DFT results

Within RPBE//rev-vdW-DF2, CH2CH* → C2H2* + H* on Al/Sc-terminated Al3Sc(111) is found to have a forward activation barrier from the adsorbed reactant of 0.46 eV. Within optB88-vdW//rev-vdW-DF2, the reaction Mo((CH3)3CN)2(C2H5)Cl* → Mo((CH3)3CN)2Cl* + C2H5* on Mo(110) (remark: the same calculation in rev-vdW-DF2 missed its lab check; a bond is so stretched that an adsorbate may be little more than its pieces; an earlier saddle may be higher) is found to have a forward activation barrier from the adsorbed reactant of 0.25 eV. Ir–Cl bond scission in IrCl* to give Ir* and Cl* on I-modified Ir(111) (5.8 I adatoms per nm²) (supercell area of 1.03 nm²) was studied in optB88-vdW//rev-vdW-DF2 (remark: the same calculation in rev-vdW-DF2 missed its lab check on clean surfaces' barriers), where its forward activation barrier from the adsorbed reactant equals 0.41 eV, its reverse reaction barrier with respect to separately adsorbed products equals 0.74 eV and its change in apparent activation energy relative to the clean surface, both measured from the gas phase equals -0.40 eV. Within r2SCAN+rVV10//rev-vdW-DF2, the reaction Ru(CH3CH(CH2)CH3)F4* → RuF4* + CH3CH(CH2)CH3* on Al-terminated RuAl(100) (remark: the same calculation in rev-vdW-DF2 missed its lab check; only an estimate, as no saddle converged) is found to have a forward activation barrier from the adsorbed reactant of 1.60 eV. Within r2SCAN+rVV10//rev-vdW-DF2, BCl2* → BCl* + Cl* on Cu(111) (remark: the same calculation in rev-vdW-DF2 missed its lab check) is found to have a forward activation barrier from the adsorbed reactant of 0.15 eV. Within rev-vdW-DF2, the surface reaction CCC_ads → C2_ads + C_ads on Si-terminated MoSi2(112) in the tetragonal phase (remark: this method missed its lab check; the surface itself rearranges) is found to have a forward activation barrier from the adsorbed reactant of 1.75 eV. Within optB88-vdW//rev-vdW-DF2, the reaction CH3C(CH2)C(CH2)(CH3)O* → dmbd* + O* on Ru(0001) (dmbd: 2,3-dimethylbutadiene) (remark: the same calculation in rev-vdW-DF2 missed its lab check) is found to have a forward activation barrier from the adsorbed reactant of 0.37 eV. Within RPBE//rev-vdW-DF2, SiBr2Cl2* → SiBr2Cl* + Cl* on C49 TiSi2(021) (Si-terminated, a < c < b setting) (remark: the reactant is unbound in this method, so this means little) is found to have a forward activation barrier from the adsorbed reactant of 0.92 eV. scission of IrCl(CO)3* into Ir(CO)3* and Cl* on the (011) face of IrSi terminated by Si (axes b < a < c) was studied in rev-vdW-DF2 (remark: this method missed its lab check; it probably has a faster way to split), where its forward activation barrier from the adsorbed reactant equals 0.30 eV and its apparent activation energy relative to the gas-phase reactant equals -2.67 eV. the ring-opening step cyclo[C(CC)CCHCHCH]* → CCHCHCHCCC* on Al/Ni-terminated NiAl(110) was studied in r2SCAN+rVV10//rev-vdW-DF2 (remark: the same calculation in rev-vdW-DF2 missed its lab check), where its forward activation barrier from the adsorbed reactant equals 1.51 eV. the reaction Ti(CH3)2(Cp)* → Ti(CH3)(Cp)* + CH3* on N/Ti-terminated TiN(100) was studied in RPBE//rev-vdW-DF2, where its forward activation barrier from the adsorbed reactant equals 1.16 eV. the reaction C2H5* → C2H4* + H* on Al-terminated θ-CuAl2(001) precovered with 4.1 C2H5 per nm² (supercell area of 1.46 nm²) was studied in r2SCAN+rVV10//rev-vdW-DF2 (remark: the same calculation in rev-vdW-DF2 missed its lab check on clean surfaces' barriers; the surface itself rearranges), where its forward activation barrier from the adsorbed reactant equals 1.60 eV, its reverse reaction barrier with respect to separately adsorbed products equals 1.49 eV and its change in apparent activation energy relative to the clean surface, both measured from the gas phase equals 0.11 eV. the dissociation of adsorbed SiH2CH3 into adsorbed CH3 and SiH2 on the Si-terminated Mo3Si(110) surface was studied in RPBE//rev-vdW-DF2, where its forward activation barrier from the adsorbed reactant equals 1.08 eV. *N(CH3)3 → *CH3N(CH2)CH3 + *H on Al3Ti(110) (Al-terminated) was studied in r2SCAN+rVV10//rev-vdW-DF2 (remark: the same calculation in rev-vdW-DF2 missed its lab check), where its forward activation barrier from the adsorbed reactant equals 1.63 eV and its apparent activation energy relative to the gas-phase reactant equals 0.50 eV. the reaction C2H2* → 2 CH* on Hf/N-terminated HfN(100) was studied in optB88-vdW//rev-vdW-DF2 (remark: the same calculation in rev-vdW-DF2 missed its lab check; the program warned about an electronic state), where its forward activation barrier from the adsorbed reactant equals 2.67 eV and its apparent activation energy relative to the gas-phase reactant equals 0.71 eV. Within RPBE//rev-vdW-DF2, the reaction CH3NH2* → CH2NH2* + H* on Rh(111) is found to have a forward activation barrier from the adsorbed reactant of 0.97 eV and an apparent activation energy relative to the gas-phase reactant of 0.38 eV.